Calculated properties

half-Heusler BiCoHf (F-43m, cubic); PET-OMAD-S (machine-learned potential); K0 131 GPa
monoclinic scandium indium gold oxide (ScInAu2O6) (P2/m, monoclinic); HSE; computed Eg (direct) 2.237 eV